DFT results

DFT (r2SCAN) gives Mn₃GeC (Pm-3m) an electrons per atom (filled shells, Mn 3d) of 5.6, a band centre from the Fermi level (filled shells, Mn 3d) of -2.93 eV, an electrons per atom (filled shells, Ge 4s) of 1.6, a band centre from the Fermi level (filled shells, Ge 4s) of -9.28 eV, an electrons per atom (filled shells, Ge 4p) of 3.3 and a band centre from the Fermi level (filled shells, Ge 4p) of -3.69 eV.
r2SCAN+rVV10 gives BaSn₂O₂(OH)₂ (P2₁/m) an electrons per atom (filled shells, Ba 5p) of 5.9, a band centre from the valence band top (filled shells, Ba 5p) of -11.58 eV, an electrons per atom (filled shells, Sn 5s) of 1.4, a band centre from the valence band top (filled shells, Sn 5s) of -4.57 eV, an electrons per atom (filled shells, Sn 5p) of 1.4 and a band centre from the valence band top (filled shells, Sn 5p) of -2.94 eV.
DFT (r2SCAN) gives La₂PdSn₈ (P4/mmm) an electrons per atom (filled shells, Sn 5s) of 1.5, a band centre from the Fermi level (filled shells, Sn 5s) of -7.20 eV, an electrons per atom (filled shells, Sn 5p) of 2.4 and a band centre from the Fermi level (filled shells, Sn 5p) of -3.09 eV.
DFT (r2SCAN) gives Mg₆InGa₅ (Immm) an electrons per atom (filled shells, Ga 4p) of 2.8 and a band centre from the Fermi level (filled shells, Ga 4p) of -3.04 eV.
DFT (r2SCAN) gives AcGeF₇ (P2₁/m) an electrons per atom (filled shells, Ge 4p) of 0.7, a band centre from the valence band top (filled shells, Ge 4p) of -3.79 eV, an electrons per atom (filled shells, F 2p) of 5.6 and a band centre from the valence band top (filled shells, F 2p) of -1.44 eV.
DFT (r2SCAN) gives LaHfNbIr₂ (I-4m2) an electrons per atom (filled shells, Nb 4d) of 4.2, a band centre from the Fermi level (filled shells, Nb 4d) of -2.58 eV, an electrons per atom (filled shells, Ir 5d) of 7.9 and a band centre from the Fermi level (filled shells, Ir 5d) of -3.40 eV.
DFT (r2SCAN) predicts that KBa₂Al₂F₁₁ (I4/mmm) has an electrons per atom (filled shells, F 2p) of 5.7 and a band centre from the valence band top (filled shells, F 2p) of -1.30 eV.
DFT (r2SCAN) gives Mg3Au2Sn (P4/mmm) an electrons per atom (filled shells, Au 5d) of 9.8, a band centre from the Fermi level (filled shells, Au 5d) of -5.11 eV, an electrons per atom (filled shells, Sn 5s) of 1.7, a band centre from the Fermi level (filled shells, Sn 5s) of -7.24 eV, an electrons per atom (filled shells, Sn 5p) of 3.3 and a band centre from the Fermi level (filled shells, Sn 5p) of -3.10 eV.
r2SCAN+rVV10 predicts that Cs2Bi3 (Fmmm) has an electrons per atom (filled shells, Cs 5p) of 6.0, a band centre from the Fermi level (filled shells, Cs 5p) of -9.63 eV, an electrons per atom (filled shells, Bi 6s) of 1.8, a band centre from the Fermi level (filled shells, Bi 6s) of -10.57 eV, an electrons per atom (filled shells, Bi 6p) of 3.6 and a band centre from the Fermi level (filled shells, Bi 6p) of -1.92 eV.
DFT (r2SCAN) predicts that Y₂Ni₁₅Ir₂ (R-3m) has an electrons per atom (filled shells, Y 4d) of 2.2, a band centre from the Fermi level (filled shells, Y 4d) of -2.81 eV, an electrons per atom (filled shells, Ni 3d) of 8.8, a band centre from the Fermi level (filled shells, Ni 3d) of -2.17 eV, an electrons per atom (filled shells, Ir 5d) of 8.0 and a band centre from the Fermi level (filled shells, Ir 5d) of -3.60 eV.
DFT (r2SCAN) predicts that MgIrTaO₆ (P4₂nm) has an electrons per atom (filled shells, Ir 5d) of 6.3, a band centre from the valence band top (filled shells, Ir 5d) of -4.18 eV, an electrons per atom (filled shells, Ta 5d) of 2.3, a band centre from the valence band top (filled shells, Ta 5d) of -4.87 eV, an electrons per atom (filled shells, O 2p) of 5.0 and a band centre from the valence band top (filled shells, O 2p) of -3.73 eV.
DFT (r2SCAN) gives TiPtCu₂ (P2₁/m) an electrons per atom (filled shells, Ti 3d) of 2.9, a band centre from the Fermi level (filled shells, Ti 3d) of -2.56 eV, an electrons per atom (filled shells, Pt 5d) of 9.0, a band centre from the Fermi level (filled shells, Pt 5d) of -4.18 eV, an electrons per atom (filled shells, Cu 3d) of 9.7 and a band centre from the Fermi level (filled shells, Cu 3d) of -3.29 eV.
DFT (r2SCAN) gives Ca₂Rh₄ZnAs₃ (P-4m2) an electrons per atom (filled shells, Rh 4d) of 8.5, a band centre from the Fermi level (filled shells, Rh 4d) of -2.79 eV, an electrons per atom (filled shells, Zn 3d) of 10, a band centre from the Fermi level (filled shells, Zn 3d) of -7.50 eV, an electrons per atom (filled shells, As 4s) of 1.6 and a band centre from the Fermi level (filled shells, As 4s) of -12.10 eV.
DFT (r2SCAN) gives Zr₅AlPb₃ (P6₃/mcm) an electrons per atom (filled shells, Pb 6p) of 2.9 and a band centre from the Fermi level (filled shells, Pb 6p) of -2.57 eV.
DFT (r2SCAN) predicts that Mn2CoGaN (C2/m) has an electrons per atom (filled shells, Ga 4p) of 2.7, a band centre from the Fermi level (filled shells, Ga 4p) of -3.39 eV, an electrons per atom (filled shells, N 2p) of 4.3 and a band centre from the Fermi level (filled shells, N 2p) of -6.37 eV.
DFT (r2SCAN) predicts that BaCaZr₂O₆ (P4/mmm) has an electrons per atom (filled shells, Ba 5p) of 5.9, a band centre from the valence band top (filled shells, Ba 5p) of -10.86 eV, an electrons per atom (filled shells, Zr 4d) of 1.8, a band centre from the valence band top (filled shells, Zr 4d) of -2.93 eV, an electrons per atom (filled shells, O 2p) of 5.1 and a band centre from the valence band top (filled shells, O 2p) of -1.80 eV.
r2SCAN+rVV10 predicts that Sb3AsTe6 (P21/m) has an electrons per atom (filled shells, Sb 5s) of 1.9, a band centre from the valence band top (filled shells, Sb 5s) of -8.95 eV, an electrons per atom (filled shells, Sb 5p) of 2.8, a band centre from the valence band top (filled shells, Sb 5p) of -3.89 eV, an electrons per atom (filled shells, As 4s) of 1.9 and a band centre from the valence band top (filled shells, As 4s) of -11.07 eV.
r2SCAN+rVV10 predicts that K₂HgGeBr₆ (R3) has an electrons per atom (filled shells, K 3p) of 6.0, a band centre from the valence band top (filled shells, K 3p) of -13.16 eV, an electrons per atom (filled shells, Hg 5d) of 10, a band centre from the valence band top (filled shells, Hg 5d) of -6.51 eV, an electrons per atom (filled shells, Ge 4s) of 1.9 and a band centre from the valence band top (filled shells, Ge 4s) of -6.51 eV.
DFT (r2SCAN) predicts that Pd₆Al₂B (Fm-3m) has an electrons per atom (filled shells, Pd 4d) of 9.3, a band centre from the Fermi level (filled shells, Pd 4d) of -3.80 eV, an electrons per atom (filled shells, Al 3p) of 1.9, a band centre from the Fermi level (filled shells, Al 3p) of -4.21 eV, an electrons per atom (filled shells, B 2p) of 2.2 and a band centre from the Fermi level (filled shells, B 2p) of -5.98 eV.
DFT (r2SCAN) predicts that La₂Cu₂AsO₂Te (P4mm) has an electrons per atom (filled shells, Te 5s) of 1.8, a band centre from the Fermi level (filled shells, Te 5s) of -11.51 eV, an electrons per atom (filled shells, Te 5p) of 4.7 and a band centre from the Fermi level (filled shells, Te 5p) of -3.04 eV.
DFT (r2SCAN) predicts that Ba₂Pt₆SiP (R-3m) has an electrons per atom (filled shells, Ba 5p) of 6.0, a band centre from the Fermi level (filled shells, Ba 5p) of -13.44 eV, an electrons per atom (filled shells, Pt 5d) of 9.1, a band centre from the Fermi level (filled shells, Pt 5d) of -3.39 eV, an electrons per atom (filled shells, Si 3p) of 3.0 and a band centre from the Fermi level (filled shells, Si 3p) of -4.36 eV.
DFT (r2SCAN) gives Sr2Cu4GeP3 (P-4m2) an electrons per atom (filled shells, Cu 3d) of 9.7, a band centre from the Fermi level (filled shells, Cu 3d) of -3.26 eV, an electrons per atom (filled shells, Ge 4s) of 1.7, a band centre from the Fermi level (filled shells, Ge 4s) of -8.25 eV, an electrons per atom (filled shells, Ge 4p) of 3.1 and a band centre from the Fermi level (filled shells, Ge 4p) of -3.39 eV.
DFT (r2SCAN) predicts that Ca₃Ni₂As₄ (C2/m) has an electrons per atom (filled shells, Ni 3d) of 9.0, a band centre from the Fermi level (filled shells, Ni 3d) of -1.75 eV, an electrons per atom (filled shells, As 4s) of 1.7, a band centre from the Fermi level (filled shells, As 4s) of -11.46 eV, an electrons per atom (filled shells, As 4p) of 4.1 and a band centre from the Fermi level (filled shells, As 4p) of -3.57 eV.
r2SCAN+rVV10 predicts that C₇H₈N₂OS (P2₁/c) has an electrons per atom (filled shells, C 2p) of 2.7, a band centre from the valence band top (filled shells, C 2p) of -5.16 eV, an electrons per atom (filled shells, H 1s) of 0.7, a band centre from the valence band top (filled shells, H 1s) of -5.50 eV, an electrons per atom (filled shells, O 2p) of 4.6 and a band centre from the valence band top (filled shells, O 2p) of -3.46 eV.